First-principles data

Within DFT (PBE), the CSi3 (11-20) surface (P3m1, No. 156) (d_slab = 3.4 Å) is found to have a mean nearest-neighbour distance of 1.911 angstrom, a film thickness (nucleus to nucleus) of 2.722 angstrom and a closest atom–atom distance of 1.770 angstrom.
Within DFT (PBEsol), the Si3CGe2 (11-20) surface (P3m1, No. 156) (d_slab = 5.4 Å) is found to have a mean nearest-neighbour distance of 2.156 angstrom, a film thickness (nucleus to nucleus) of 4.745 angstrom and a closest atom–atom distance of 1.824 angstrom.